{"formula": "titanium disilicide", "sg": "Fddd", "case": "Ga-on-Si substitution (GaSi)", "xc": "DFT (r2SCAN)", "net Bader charge of gallium [e]": -0.28, "μ(Ga) [μ_B]": 0.0, "Ω_rel [Å³]": 3.7, "minimum Ga-Si distance [Å]": 2.56, "minimum Ga-Ti distance [Å]": 2.59}
{"formula": "1T-TiS2 monolayer, free-standing, with one top-side S point vacancy and one Ga atom", "case": "where it lands from above", "xc": "r2SCAN+rVV10", "Ga Bader charge [e]": 0.71, "Hirshfeld spin population of Ga, N↑ − N↓ [μ_B]": 0.00, "total magnetic moment [μ_B]": 3, "minimum Ga–S distance [Å]": 2.61}
{"formula": "β-Ga2O3", "sg": "C2/m", "case": "interstitial Ga, charge +1, atom: Ga with 4 O at 1.95 to 2.04 Å and 1 Ga at 2.26 Å, part of the defect", "xc": "DFT (r2SCAN)", "net Bader charge on Ga in the ground state [e]": 1.41}
{"formula": "hexagonal gallium(III) nitride", "case": "pair made of a F interstitial and a H interstitial (F_i–H_i), charge 0", "xc": "DFT (r2SCAN)", "Bader effective charge of an individual Ga atom at a distance of 3.1 Å from the defect center [e]": 1.62, "Bader effective charge of an individual Ga atom at a distance of 3.4 Å from the defect center [e]": 1.61, "Bader effective charge of an individual N atom at a distance of 3.6 Å from the defect center [e]": -1.61, "Bader effective charge of an individual N atom at a distance of 4.4 Å from the defect center [e]": -1.64, "Bader effective charge of an individual Ga atom at a distance of 4.5 Å from the defect center [e]": 1.60}
{"formula": "zinc-blende GaAs", "sg": "F-43m", "case": "O on As's site, charge +1", "xc": "DFT (r2SCAN)", "mean Bader charge on 3 Ga atoms at 2.0 Å from the defect centre [e]": 0.90, "Bader effective charge of an individual Ga atom at a distance of 3.4 Å from the defect center [e]": 0.64, "mean Bader charge on 3 As atoms at 3.6 Å from the defect centre [e]": -0.66, "mean Bader charge on 6 As atoms at 3.9 Å from the defect centre [e]": -0.66, "mean Bader charge on 2 Ga atoms at 4.3 Å from the defect centre [e]": 0.67, "mean Bader charge on 3 As atoms at 4.5 Å from the defect centre [e]": -0.66}
{"formula": "clean α-Al2O3(0001) slab", "case": "Ga atom (bonded to 3 C, and to O of the surface) of intact adsorbed GaMe3, coverage 0.73 per nm²", "xc": "r2SCAN on r2SCAN+rVV10 geometries", "remark": "at best metastable, as a reacted form is lower", "Ga Bader charge (ground state) [e]": 1.43, "QTAIM charge of Ga in the presence of the core hole, including the hole's charge [e]": 1.70, "adsorbate Bader electron gain in the core-hole state (overstates charge transfer)": 0.21}
{"formula": "OH-terminated amorphous InGaZnO4 (6.9 OH nm⁻²)", "case": "surface Ga atom (bonded to 3 O, and to N of the adsorbate; 1.0 Å below the adsorbate-free surface's top heavy atom) beside reacted Zr(NMe2)4 (turned into C8H25N4Zr (with H from the slab, on Ga and O)), coverage 0.86 per nm²", "xc": "r2SCAN on r2SCAN+rVV10 geometries", "remark": "one small patch, and a learned potential made the glass; the surface is metastable, as it has a lower form; other products may be lower", "Ga Bader charge (ground state) [e]": 1.84, "QTAIM charge of Ga in the presence of the core hole, including the hole's charge [e]": 2.21}
{"formula": "gaseous tris(diethylamido)gallium (Ga(NEt2)3)", "case": "Ga atom (bonded to 3 N), isolated molecule", "xc": "r2SCAN on r2SCAN+rVV10 geometries", "Ga Bader charge (ground state) [e]": 1.57, "QTAIM charge of Ga in the presence of the core hole, including the hole's charge [e]": 1.82}
{"formula": "CuAu-type In0.5Ga0.5As", "case": "pair made of an As-site vacancy and a H interstitial (V_As–H_i), In and Ga in alternate (001) planes (the real alloy is mostly random), charge 0", "xc": "DFT (r2SCAN)", "remark": "the vacancy's electrons may be shared out unevenly", "Bader effective charge of an individual Ga atom at a distance of 2.1 Å from the defect center [e]": 0.73, "mean Bader charge on 2 In atoms at 2.4 Å from the defect centre [e]": 0.55, "Bader effective charge of an individual Ga atom at a distance of 3.3 Å from the defect center [e]": 0.61, "mean Bader charge on 2 As atoms at 3.7 Å from the defect centre [e]": -0.70, "Bader effective charge of an individual As atom at a distance of 3.8 Å from the defect center [e]": -0.70, "mean Bader charge on 2 As atoms at 3.9 Å from the defect centre [e]": -0.67}
{"formula": "cubic indium(III) oxide", "case": "pair made of a Ga-on-In substitution and an O self-interstitial (Ga_In–O_i), charge 0, on the In site with 6 O at 2.13 to 2.23 Å, atom: Ga with 6 O at 1.91 to 2.24 Å, part of the defect", "xc": "DFT (r2SCAN)", "net Bader charge on Ga in the ground state [e]": 1.96}
{"formula": "amorphous Al2O3 with one added Ga atom", "case": "charge +1, mean over cells", "xc": "DFT (r2SCAN)", "remark": "a learned potential made the glass", "Bader net charge qB of Ga at the initial site of the migration path [e]": 0.74, "total magnetization at the starting point of the migration path [μ_B]": 0, "d_min(Ga–X), X = any atom, migration initial state [Å]": 1.97, "E_strain of the glass (initial state of migration) [eV]": 2.33}
{"formula": "Ga adatom on free-standing O-doped 1H-MoS2 monolayer (one upper-face S replaced by O)", "case": "where it lands from above", "xc": "r2SCAN+rVV10", "Ga Bader charge [e]": 0.78, "minimum Ga–O distance [Å]": 2.03}